H4 La2 Po1 (R-3m, no. 166), Bi incorporated on the Po sublattice (BiPo), 1 out of 4
functional: DFT-r2SCAN
substitutional energy: 1.81 eV

Ga1 In1 N2 Sc4 (P-6m2, no. 187)
functional: DFT-HSE06
density of electronic states g(E) within roughly 0.4 eV on either side of the Fermi level: 0.405 states/eV per atom

Tl2CdGeSe4 (I-42m), (001) surface, 10.0 Å film
functional: DFT-HSE06
computed VBM–CBM gap: 0.29 eV
measured: bulk Tl2CdGeSe4 (tetragonal, I-42m): band gap = 1.71 eV

S3 Zr2 (R-3, no. 148), neutral H in an interstitial position (H_i), simulation box of 40 atoms
functional: DFT-HSE06
density of electronic states g(E) within roughly 0.4 eV on either side of the Fermi level: 0.311 states/eV per atom

Pb3 Se1 Sn3 Te5 (110) surface (P2/m, no. 10), film 7.7 angstroms in thickness
functional: DFT-HSE06
ionization potential: 5.03 eV

Hg1 Te3 Zn2 (Imm2, no. 44)
functional: MACE-MPA-0 (machine-learned potential)
Hill shear modulus: 17.27 GPa
Hill-averaged Young's modulus: 45.36 GPa
Poisson's ratio (Voigt–Reuss–Hill average): 0.313
longitudinal sound velocity vl (polycrystalline): 3.209 km/s
speed of sound (shear waves, polycrystal): 1.674 km/s
θD from the mean sound velocity: 175.5 K

cubic TaC, Pt incorporated on the Ta sublattice (PtTa), 1 out of 16
functional: DFT-r2SCAN
a: 4.466 angstrom
average of the 6 shortest interatomic distances from the doping site: 2.248 angstrom
per-atom volume change ΔV/V0: 0.304 %

Cd1 Pb2 S3 (Immm, no. 71)
functional: LAK
remark: doubtful
CBM effective mass: 0.28 m₀

P5 Sb1 (P2_1/m, no. 11)
functional: DFT-r2SCAN
density of electronic states g(E) within roughly 0.4 eV on either side of the Fermi level: 0.113 states/eV per atom

ordered Mg0.25Cd0.75Te (P-43m, no. 215), S incorporated on the Te sublattice (STe), 1 out of 16
functional: DFT-r2SCAN
substitutional energy: -0.48 eV

C2 Li1 Na3 O6 (P-6m2, no. 187)
functional: DFT-HSE06
enthalpy of formation: -1.75 eV atom⁻¹

Au12 Mg1 Pd3 (P4/mmm, no. 123), Pt incorporated on the Pd sublattice (PtPd) (site 2 of 2), 1 out of 6
functional: DFT-r2SCAN
a: 4.075 angstrom
unit-cell parameter c: 16.32 angstrom
average of the 12 shortest interatomic distances from the doping site: 2.884 angstrom
per-atom volume change ΔV/V0: 0.079 %

Au2 Co1 Cu1 Sn4 (P3m1, no. 156), neutral Au vacancy (VAu) (next to 1 Au, 1 Cu and 6 Sn), simulation box of 32 atoms
functional: HSE12s
density of electronic states g(E) within roughly 0.4 eV on either side of the Fermi level: 0.367 states/eV per atom

Zr2CoGa (P21/m)
functional: r2SCAN+rVV10
cell volume per atom: 17.8 Å³ per atom

Rh1 Ru5 (C2/m, no. 12)
functional: DFT-r2SCAN
shortest interatomic distance: 2.625 angstrom

Al1 As2 In2 P1 (100) surface (I-4m2, no. 119), film 6.2 angstroms in thickness
functional: DFT-PBEsol
surface formation energy: 0.72 J m⁻²

Au4 Cu2 Ni1 (I4/mmm, no. 139), neutral Ni vacancy (VNi), 28-atom cell, chemical potentials of the pure elements
functional: DFT-r2SCAN
energy of formation: 0.41 eV

Cl6 K1 Na1 Sn2 (R3, no. 146), neutral K vacancy (VK), 40-atom cell, chemical potentials of the pure elements
functional: DFT-PBEsol
remark: doubtful
energy of formation: 3.58 eV

Cu2 S3 Si1 (100) surface (Cmc2_1, no. 36), film 5.4 angstroms in thickness
functional: DFT-r2SCAN
surface formation energy: 0.31 J m⁻²

C4 N1 Zr5 (Immm, no. 71), neutral N on the C site (NC) (site 1 of 2), simulation box of 30 atoms
functional: r2SCAN+SOC
density of electronic states g(E) within roughly 0.4 eV on either side of the Fermi level: 0.166 states/eV per atom

Y2IrGe, (010) film, about 8 Å thick (on the ordered crystal's own axes), with Rh for the outermost Ir
functional: DFT-HSE06
workfunction: 3.52 eV

Co1 Ni2 (110) surface (C2/c, no. 15), film 10.6 angstroms in thickness
functional: DFT-HSE06
remark: doubtful: it includes the strain energy of another functional's geometry
surface formation energy: 1.98 J m⁻²

Rh3 W1 (10-11) surface (P6_3/mmc, no. 194), film 12.7 angstroms in thickness
functional: DFT-PBEsol
density of electronic states g(E) within roughly 0.2 eV on either side of the Fermi level: 0.933 states/eV per atom

Al3 C3 Hf4 Nb2 (C2/c, no. 15)
functional: r2SCAN+SOC
remark: doubtful: it includes the strain energy of another functional's geometry
enthalpy of formation: -0.76 eV atom⁻¹

celestine (SrSO4) (Pnma), (001) surface, 6.9 Å film
functional: HSEsol
electron affinity χ: 1.52 eV

Al3 Cu1 Si2 Zr3 (10-10) surface (P-62m, no. 189), film 5.8 angstroms in thickness
functional: PET-MAD-S 1.6 (machine-learned potential)
surface formation energy: 1.80 J m⁻²

Ag5 Ti2 (110) surface (I4/mmm, no. 139), film 10.2 angstroms in thickness
functional: WC
density of electronic states g(E) within roughly 0.2 eV on either side of the Fermi level: 0.706 states/eV per atom

Ag1 Au6 Zr1 (C2/m, no. 12), neutral Ag vacancy (VAg), simulation box of 32 atoms
functional: DFT-r2SCAN
average outward displacement of the defect's nearest neighbors: -0.046 angstrom
largest displacement of a host atom: 0.087 angstrom

Ir3 Rh1 Y2 (R-3m, no. 166), Co incorporated on the Rh sublattice (CoRh), 1 out of 4
functional: DFT-r2SCAN
substitutional energy: 0.94 eV

In5GaSe4S2 (P3m1), P substituting for S (site 2 of 2), 1 in 6
functional: BEEF-vdW
remark: doubtful: the moment doesn't fit the electron count, so bands are partly filled on this k-mesh
total spin magnetic moment of the cell: 0.878 μ_B
largest local spin magnetic moment μ_spin: 0.180 μ_B

Ba2 Bi3 Pd4 Sb1 (C222, no. 21), Pt incorporated on the Pd sublattice (PtPd) (site 2 of 3), 1 out of 12
functional: DFT-HSE06
substitutional energy: 0.17 eV

Al1 Cu1 Te2, nanosheet
functional: DFT-HSE06
computed largest Eg near the Fermi energy: 1.992 eV
computed gap between the highest occupied and lowest unoccupied levels: 1.992 eV